C9H10N4O3 (P-1, #2) by r2SCAN+rVV10 => electron effective mass mn* (density of states) 5.0 m₀, effective DOS Nc (T = 300 K) 2.8e+20 cm^-3, energy separation between the two lowest conduction bands 0.17 eV, effective hole mass 10 m₀, mdh* 11 m₀, effective density of states in the valence band at 300 K 8.7e+20 cm^-3
RbNaRe2O8 (C2/m, #12) by DFT-r2SCAN => electron effective mass mn* (density of states) 12 m₀, effective DOS Nc (T = 300 K) 9.8e+20 cm^-3, energy separation between the two lowest conduction bands 0.00 eV, effective hole mass 5.0 m₀, mdh* 12 m₀, effective density of states in the valence band at 300 K 1.1e+21 cm^-3
KSeBr3 (P21/m, #11) by r2SCAN+rVV10 => electron effective mass mn* (density of states) 5.4 m₀, effective DOS Nc (T = 300 K) 3.2e+20 cm^-3, energy separation between the two lowest conduction bands 0.02 eV, effective hole mass 3.4 m₀, mdh* 4.8 m₀, effective density of states in the valence band at 300 K 2.7e+20 cm^-3
Rb2NaHgF6 (I4/mmm) by DFT-r2SCAN => electron effective mass mn* (density of states) 1.8 m₀, effective DOS Nc (T = 300 K) 6e+19 cm^-3, opposite-spin CB edge relative to the overall CB minimum 4.06 eV, effective hole mass 5.9 m₀, mdh* 5.0 m₀, effective density of states in the valence band at 300 K 2.8e+20 cm^-3
C9H13Ga (P-1, #2) by r2SCAN+rVV10 => electron effective mass mn* (density of states) 5.0 m₀, effective DOS Nc (T = 300 K) 2.8e+20 cm^-3, energy separation between the two lowest conduction bands 0.53 eV, effective hole mass 6.1 m₀, mdh* 5.7 m₀, effective density of states in the valence band at 300 K 3.4e+20 cm^-3
Sr3Al2N4 (C2/c, #15) by DFT-r2SCAN => electron effective mass mn* (density of states) 1.7 m₀, effective DOS Nc (T = 300 K) 5.6e+19 cm^-3, energy separation between the two lowest conduction bands 0.06 eV, effective hole mass 1.6 m₀, mdh* 3.0 m₀, effective density of states in the valence band at 300 K 1.3e+20 cm^-3
KLuBeS3 (Cmcm, #63) by DFT-r2SCAN => electron effective mass mn* (density of states) 0.69 m₀, effective DOS Nc (T = 300 K) 1.4e+19 cm^-3, energy separation between the two lowest conduction bands 0.44 eV, effective hole mass 0.81 m₀, mdh* 1.7 m₀, effective density of states in the valence band at 300 K 5.5e+19 cm^-3
CsTl2LaCl6 (R3, #146) by r2SCAN+rVV10 => electron effective mass mn* (density of states) 20 m₀, effective DOS Nc (T = 300 K) 2.3e+21 cm^-3, energy separation between the two lowest conduction bands 0.05 eV, effective hole mass 3.1 m₀, mdh* 2.7 m₀, effective density of states in the valence band at 300 K 1.1e+20 cm^-3
K6Pd3Br4Cl8 (Amm2, #38) by r2SCAN+rVV10 => electron effective mass mn* (density of states) 1.3 m₀, effective DOS Nc (T = 300 K) 3.9e+19 cm^-3, energy separation between the two lowest conduction bands 0.27 eV, effective hole mass 3.8 m₀, mdh* 5.1 m₀, effective density of states in the valence band at 300 K 2.9e+20 cm^-3
Cs3Tb3NpS8 (R-3m) by r2SCAN+rVV10 => electron effective mass mn* (density of states) 7.0 m₀, effective DOS Nc (T = 300 K) 4.7e+20 cm^-3, energy offset of the next same-spin conduction band 0.02 eV, effective hole mass 12 m₀, mdh* 9.1 m₀, effective density of states in the valence band at 300 K 6.9e+20 cm^-3
K2NaInH6 (Fm-3m) by DFT-r2SCAN => electron effective mass mn* (density of states) 0.36 m₀, effective DOS Nc (T = 300 K) 5.4e+18 cm^-3, energy separation between the two lowest conduction bands 3.69 eV, effective hole mass 0.83 m₀, mdh* 1.9 m₀, effective density of states in the valence band at 300 K 6.6e+19 cm^-3
LiTaSiO5 (P21/c, #14) by DFT-r2SCAN => electron effective mass mn* (density of states) 3.4 m₀, effective DOS Nc (T = 300 K) 1.6e+20 cm^-3, energy separation between the two lowest conduction bands 0.00 eV, effective hole mass 3.1 m₀, mdh* 7.0 m₀, effective density of states in the valence band at 300 K 4.6e+20 cm^-3
FrCuThS3 (Cmcm) by r2SCAN+rVV10 => electron effective mass mn* (density of states) 1.1 m₀, effective DOS Nc (T = 300 K) 3e+19 cm^-3, energy separation between the two lowest conduction bands 0.17 eV, effective hole mass 2.1 m₀, mdh* 4.0 m₀, effective density of states in the valence band at 300 K 2e+20 cm^-3
C12H10N4O2 (C2/c, #15) by r2SCAN+rVV10 => electron effective mass mn* (density of states) 6.6 m₀, effective DOS Nc (T = 300 K) 4.3e+20 cm^-3, energy separation between the two lowest conduction bands 0.04 eV, effective hole mass 8.0 m₀, mdh* 11 m₀, effective density of states in the valence band at 300 K 9.1e+20 cm^-3
CsNaNbBr6 (P-31c) by r2SCAN+rVV10 => electron effective mass mn* (density of states) 3.1 m₀, effective DOS Nc (T = 300 K) 1.4e+20 cm^-3, energy offset of the next same-spin conduction band 0.00 eV, opposite-spin CB edge relative to the overall CB minimum 0.45 eV, effective hole mass 5.9 m₀, mdh* 3.0 m₀
RbCON4H (P-1) by DFT-r2SCAN => electron effective mass mn* (density of states) 5.1 m₀, effective DOS Nc (T = 300 K) 2.9e+20 cm^-3, energy separation between the two lowest conduction bands 0.15 eV, effective hole mass 14 m₀, mdh* 15 m₀, effective density of states in the valence band at 300 K 1.5e+21 cm^-3